Cd4SSe2Te in I-42m by PBEsol -> elastic constant C33 62.73 GPa, elastic constant C44 22.76 GPa, Poisson's ratio (Hill average) 0.362, longitudinal speed of sound in a polycrystal 3.590 km/s, transverse speed of sound in a polycrystal 1.669 km/s, elastic Debye temperature 183.1 K
Al2CuAgO4 in P-6m2 by LDA+U -> elastic constant C33 574.4 GPa, elastic constant C44 25.66 GPa, Poisson's ratio (Hill average) 0.327
CdLa2O2 in I4/mmm by PBEsol -> elastic constant C33 61.06 GPa, elastic constant C44 14.95 GPa, Poisson's ratio (Hill average) 0.308, longitudinal speed of sound in a polycrystal 3.733 km/s, transverse speed of sound in a polycrystal 1.968 km/s, elastic Debye temperature 233.3 K
WSn2SSe5 in P3m1 by rVV10 -> elastic constant C33 40.82 GPa, elastic constant C44 10.66 GPa, Poisson's ratio (Hill average) 0.274
Zr3Nb3N4 in R32 by PBEsol -> elastic constant C33 397.9 GPa, elastic constant C44 113.0 GPa, Poisson's ratio (Hill average) 0.291, longitudinal speed of sound in a polycrystal 7.316 km/s, transverse speed of sound in a polycrystal 3.974 km/s, elastic Debye temperature 560.5 K
Al2Ti6C in P4/mmm by PBEsol -> elastic constant C33 200.3 GPa, elastic constant C44 94.59 GPa, Poisson's ratio (Hill average) 0.244, longitudinal speed of sound in a polycrystal 7.641 km/s, transverse speed of sound in a polycrystal 4.446 km/s, elastic Debye temperature 594.6 K
Zn2PtBaSi in I4mm by HSE06 -> elastic constant C33 115.4 GPa, elastic constant C44 35.89 GPa, Poisson's ratio (Hill average) 0.322, longitudinal speed of sound in a polycrystal 3.766 km/s, transverse speed of sound in a polycrystal 1.931 km/s, elastic Debye temperature 233.8 K
Sc2Te in I4/mmm by HSE06 -> elastic constant C33 136.1 GPa, elastic constant C44 38.23 GPa, Poisson's ratio (Hill average) 0.299, longitudinal speed of sound in a polycrystal 4.825 km/s, transverse speed of sound in a polycrystal 2.582 km/s, elastic Debye temperature 304.2 K
PtSnS2Te2 in P3m1 by rVV10 (remark: doubtful: it relaxed to a cell whose proportions differ from the given one's by over 8%) -> elastic constant C33 39.13 GPa, elastic constant C44 10.89 GPa, Poisson's ratio (Hill average) 0.363
SnSi2Ge3 in P3m1 by PBEsol -> elastic constant C33 143.2 GPa, elastic constant C44 39.19 GPa, Poisson's ratio (Hill average) 0.246, Vickers hardness (empirical estimate) 6.269 GPa, longitudinal speed of sound in a polycrystal 5.172 km/s, transverse speed of sound in a polycrystal 3.002 km/s
MgSeO4 in I-4 by PBEsol -> elastic constant C33 15.75 GPa, elastic constant C44 5.58 GPa, Poisson's ratio (Hill average) 0.273, longitudinal speed of sound in a polycrystal 2.897 km/s, transverse speed of sound in a polycrystal 1.619 km/s, elastic Debye temperature 202.2 K
RhPt2Al2 in P-3m1 by PBEsol -> elastic constant C33 318.9 GPa, elastic constant C44 73.62 GPa, Poisson's ratio (Hill average) 0.317, longitudinal speed of sound in a polycrystal 4.927 km/s, transverse speed of sound in a polycrystal 2.551 km/s, elastic Debye temperature 345.4 K